Calculations on SrMgPtGa2 [Imm2] with r²SCAN yield an ε1 at 633 nm of -7.6 and an imaginary permittivity ε″ at 633 nm of 20.
Calculations on tetragonal BaZnGaGe2 [I-4m2, #119] with r²SCAN yield an ε1 at 633 nm of 6.9 and an imaginary permittivity ε″ at 633 nm of 30.
With r²SCAN, we obtain for tetragonal Ca2AgZn7 [P-4m2, #115] an ε1 at 633 nm of -20 and an imaginary permittivity ε″ at 633 nm of 9.2.
Calculations on monoclinic Pt8GaSi2 [C2/m, #12] with r²SCAN yield an ε1 at 633 nm of -9.0 and an imaginary permittivity ε″ at 633 nm of 22.
Calculations on orthorhombic Mg2Ga6Al [Amm2, #38] with r²SCAN yield an ε1 at 633 nm of -51 and an imaginary permittivity ε″ at 633 nm of 26.
Calculations on tetragonal In3Te2Se [I4/mmm, #139] with r2SCAN+rVV10 yield an ε1 at 633 nm of 6.2 and an imaginary permittivity ε″ at 633 nm of 2.9.
Calculations on hexagonal AgZn3Al3 [P6_3/m, #176] with r²SCAN yield an ε1 at 633 nm of -42 and an imaginary permittivity ε″ at 633 nm of 22.
Calculations on tetragonal WMo4Si3 [I4/mcm, #140] with r²SCAN yield an ε1 at 633 nm of 0.88 and an imaginary permittivity ε″ at 633 nm of 20.
With r²SCAN, we obtain for tetragonal Ti2ReB2 [P4/mbm, #127] an ε1 at 633 nm of 5.6 and an imaginary permittivity ε″ at 633 nm of 21.
Calculations on orthorhombic Y2Si [Cmcm, #63] with r²SCAN yield an ε1 at 633 nm of 7.9 and an imaginary permittivity ε″ at 633 nm of 19.
With r²SCAN, we obtain for orthorhombic MgZr6Bi [Amm2, #38] an ε1 at 633 nm of -2.6 and an imaginary permittivity ε″ at 633 nm of 24.
Calculations on hexagonal TiS [P-6m2, #187] with r²SCAN yield an ε1 at 633 nm of 6.9 and an imaginary permittivity ε″ at 633 nm of 17.